Computed values

CePt$_{4}$In [F$\bar{4}$3m], (111) facet, a half layer of Ce termination above 3 Pt and, on the other side, a half layer of Ce termination above Pt / r²SCAN / surface energy averaged over both terminations 1.43 J m-2 / half the trace of the mean surface stress tensor (tensile positive) 0.8 N/m